First-principles data

At the r2SCAN meta-GGA level, monoclinic Ge(TeO3)2 [P21/c] shows a wavenumber of the most intense Raman band of 509 1/cm, an area % of the strongest Raman peak of 39, a scattering efficiency of the strongest Raman line of 540 ×10⁻⁹ per cm per sr, a total Raman scattering efficiency of 1400 ×10⁻⁹ per cm per sr and a Tr(ε_∞)/3 of 3.66.

At the r2SCAN meta-GGA level, KGeON [Pca21] shows a wavenumber of the most intense Raman band of 248 1/cm, an area % of the strongest Raman peak of 33, a scattering efficiency of the strongest Raman line of 100 ×10⁻⁹ per cm per sr, a total Raman scattering efficiency of 310 ×10⁻⁹ per cm per sr and a Tr(ε_∞)/3 of 3.36.

According to r2SCAN meta-GGA, orthorhombic BiScO4 [Cmmm] has a wavenumber of the most intense Raman band of 690 1/cm, an area % of the strongest Raman peak of 81, a scattering efficiency of the strongest Raman line of 4900 ×10⁻⁹ per cm per sr, a total Raman scattering efficiency of 6000 ×10⁻⁹ per cm per sr and a Tr(ε_∞)/3 of 5.39.

At the r2SCAN+rVV10 and r2SCAN level, C5H8LiNO4 [P1] shows a wavenumber of the most intense Raman band of 3029 1/cm, an area % of the strongest Raman peak of 6, a scattering efficiency of the strongest Raman line of 28 ×10⁻⁹ per cm per sr, a total Raman scattering efficiency of 480 ×10⁻⁹ per cm per sr and a Tr(ε_∞)/3 of 2.54.

At the r2SCAN+rVV10 and r2SCAN level, monoclinic SbP5 [Cm] shows a wavenumber of the most intense Raman band of 275 1/cm, an area % of the strongest Raman peak of 45, a scattering efficiency of the strongest Raman line of 120000 ×10⁻⁹ per cm per sr, a total Raman scattering efficiency of 260000 ×10⁻⁹ per cm per sr and a Tr(ε_∞)/3 of 12.06.

At the r2SCAN meta-GGA level, orthorhombic ordered ZnSn0.5Si0.5N2 [Pmn21] shows a wavenumber of the most intense Raman band of 654 1/cm, an area % of the strongest Raman peak of 32, a scattering efficiency of the strongest Raman line of 360 ×10⁻⁹ per cm per sr, a total Raman scattering efficiency of 1100 ×10⁻⁹ per cm per sr and a Tr(ε_∞)/3 of 5.61.

At the r2SCAN+rVV10 and r2SCAN level, orthorhombic Ba3SnS4 [Pmm2] shows a wavenumber of the most intense Raman band of 138 1/cm, an area % of the strongest Raman peak of 38, a scattering efficiency of the strongest Raman line of 2900 ×10⁻⁹ per cm per sr, a total Raman scattering efficiency of 7700 ×10⁻⁹ per cm per sr and a Tr(ε_∞)/3 of 6.11.

At the r2SCAN meta-GGA level, Mg3HgS4 [Pmn21] shows a wavenumber of the most intense Raman band of 264 1/cm, an area % of the strongest Raman peak of 31, a scattering efficiency of the strongest Raman line of 190 ×10⁻⁹ per cm per sr, a total Raman scattering efficiency of 600 ×10⁻⁹ per cm per sr and a Tr(ε_∞)/3 of 4.52.

According to r2SCAN+rVV10 and r2SCAN, trigonal Ca(SCN)2·4H2O [P3221] has a wavenumber of the most intense Raman band of 124 1/cm, an area % of the strongest Raman peak of 7, a scattering efficiency of the strongest Raman line of 70 ×10⁻⁹ per cm per sr, a total Raman scattering efficiency of 970 ×10⁻⁹ per cm per sr and a Tr(ε_∞)/3 of 2.68.

At the r2SCAN meta-GGA level, orthorhombic Zn2AlO2N [Cmc21] shows a wavenumber of the most intense Raman band of 359 1/cm, an area % of the strongest Raman peak of 25, a scattering efficiency of the strongest Raman line of 31 ×10⁻⁹ per cm per sr, a total Raman scattering efficiency of 120 ×10⁻⁹ per cm per sr and a Tr(ε_∞)/3 of 4.13.

At the r2SCAN+rVV10 and r2SCAN level, trigonal ordered Mg0.5Cd0.5Se [P3m1] shows a wavenumber of the most intense Raman band of 179 1/cm, an area % of the strongest Raman peak of 41, a scattering efficiency of the strongest Raman line of 44 ×10⁻⁹ per cm per sr, a total Raman scattering efficiency of 110 ×10⁻⁹ per cm per sr and a Tr(ε_∞)/3 of 5.16.

According to r2SCAN meta-GGA, orthorhombic BaZn2Ti2O7 [Imm2] has a wavenumber of the most intense Raman band of 158 1/cm, an area % of the strongest Raman peak of 11, a scattering efficiency of the strongest Raman line of 120 ×10⁻⁹ per cm per sr, a total Raman scattering efficiency of 1100 ×10⁻⁹ per cm per sr and a Tr(ε_∞)/3 of 4.59.